Calculated properties

HgZn5S4Te2 (space group R3); PET-OMAD-S (machine-learned potential); shear modulus (Hill average) 25.75 GPa; Young's modulus (Hill average) 67.78 GPa; elastic constant C11 98.50 GPa; elastic constant C12 46.44 GPa; elastic constant C13 37.32 GPa; elastic constant C33 114.4 GPa
FeCoPt2Ni4 (space group C222, #21); r2SCAN; density 12.64 g/cm³; mean distance to the nearest neighbour 2.567 Å; lattice constant a 5.199 Å; lattice constant b 7.184 Å; lattice constant c 5.202 Å; mean distance from Co to its 12 nearest neighbours 2.577 Å
Sr2Bi2O7 (space group Imma), -1% biaxial strain in the (010) plane; HSE06; longest distance from Sr to its first shell of neighbours 2.951 Å; strain normal to the (010) plane 0.887 %
Au2CdSiSe2Te2 (space group C2); SCAN+rVV10; hole mass (harmonic mean over directions) 0.206 m_e
MnTiF6 (space group Fm-3m, #225); PBEsol+U; net moment 0.62 μB per atom
AlFeO3 (space group Amm2, #38); HSE06 (remark: not the ground state; doubtful); energy of formation -2.31 eV per atom
Cd2Zn4SeS5 (space group P1, #1), +3% uniaxial strain along [001], other dimensions held; PBEsol; static permittivity 10.1
ordered LaAlSe0.5S1.5 (space group Cm, #8); BEEF-vdW; hole mass (harmonic mean over directions) 0.389 m_e; shear modulus (Hill average) 37.71 GPa; Young's modulus (Hill average) 93.62 GPa; highest zone-centre vibration of the computed cell 372.7 cm⁻¹; energy of mixing from LaAlSe2 and LaAlS2 in the Pm structure 22.22 meV/atom; Poisson's ratio (Hill average) 0.241
Co4Al3Ge (space group P4/mmm); BEEF-vdW; lowest optical phonon at the zone centre (negative if imaginary) 94.18 cm⁻¹
RbNa2H3 (space group Immm, #71); LDA (remark: without LO-TO splitting); top optical phonon 950 cm⁻¹
GaAl3N2Bi2 (space group Cmm2); PBEsol; calculated band gap 0.00 eV
TeSe2 (space group C2/m, #12), +2% uniaxial strain along [001], other dimensions held; optB86b-vdW (remark: doubtful: it relaxed to a cell whose proportions differ from the given one's by over 8%); energy relative to the unstrained cell 2.939 meV/atom; uniaxial stress, positive in tension 1.764 GPa
Tl4SbBi3 (space group P-43m, #215), on the lattice of In4SbBi3; HSE12s (remark: without LO-TO splitting); top optical phonon 148 cm⁻¹
RbKLiAs (space group P21/m, #11); HSE06 (remark: without LO-TO splitting); top optical phonon 482 cm⁻¹
ordered In0.5Al0.25Ga0.25S (space group P1, #1); PBEsol; mean electron mass 0.27 electron masses
TiRh4Zn2Mg (space group P4/mmm, #123); HSE06 (remark: doubtful: it includes the strain energy of another functional's geometry); energy of formation -0.82 eV per atom
Zr3S4Te2 (space group P3m1); HSE12s; calculated band gap 0.00 eV
BaSbBiO6 (space group P312, #149); r2SCAN0+SOC; volume 16.3 Å³ per atom
TaTi2Ru (space group P4/mmm, #123); PET-OMat-S (machine-learned potential); elastic constant C44 76.28 GPa; Poisson's ratio (Hill average) 0.324; longitudinal speed of sound in a polycrystal 5.172 km/s; transverse speed of sound in a polycrystal 2.637 km/s; elastic Debye temperature 348.5 K
Sr2PdCuP2 (space group P-6m2, #187); HSE06; calculated band gap 0.00 eV
In5PAsSb3 (space group R3m); r2SCAN; density of states within about 0.2 eV of the Fermi level 0.037 states/eV per atom
Ti4NbCo5 (space group P4/mmm, #123), at 4.5 GPa; PBEsol+DMFT; largest lasting moment of a d shell in the paramagnet 0.579 μB; largest instantaneous moment of a d shell 1.760 μB; mass enhancement of the quasiparticles 1.705
famatinite-type Cu3AsSe4, +1.6% uniaxial strain along [001]; OFR2; volume 21.2 Å³ per atom
ordered Hf0.5Zr0.5N (space group P4/mmm, #123); PBEsol; lowest optical phonon at the zone centre (negative if imaginary) 176.7 cm⁻¹; resistivity from phonons at 300 K (in the basal plane) 10.97 μΩ cm; resistivity from phonons at 300 K (along c) 10.93 μΩ cm; electron-phonon coupling constant λ 0.688; electrons' mean free path at 300 K 6.169 nm